NbO2(ClO2) (C2) by HSE06 -> calculated electronic band gap 2.77 eV
CdSb2O6 (P-31m), temperature: 300, carriers: electrons, doping: 19 by r2SCAN -> deformation potential constant E_1 for electrons 7.0 eV, optical dielectric constant (AMSET input) 3.8, AMSET input static dielectric constant ε_0 10.1, effective polar-optical-phonon (POP) energy 47 meV, longitudinal modulus used as AMSET input 201 GPa
Li4NH (R-3m) by r2SCAN -> net magnetic moment μ 0.00 μ_B/atom
lead metagermanate (PbGeO3) (R-3) by rev-vdW-DF2 -> mass density 6.99 g/cm3, energy above the lowest-energy combination of other phases -5 meV per atom [expt.: PbGeO3 (phase not stated): density 6.54 g/cm³ (single crystal)]